Within r2SCAN, a (001)-oriented surface of Ti4N5 (space group I4/m, No. 87) is found to have a surface energy γ of 1.28 J/m². A (11-26)-oriented surface of BaSnN2 (space group R-3m, No. 166) was studied in r2SCAN (remark: may be polar), where its surface energy γ equals 0.39 J/m². Within r2SCAN, a (023)-oriented surface of B8SbAs5P2 (space group Pm, No. 6) is found to have a surface energy γ of 1.32 J/m². A (100)-oriented surface of ZnBe2S3 (space group Cmc21, No. 36) was studied in r2SCAN, where its surface energy γ equals 0.56 J/m².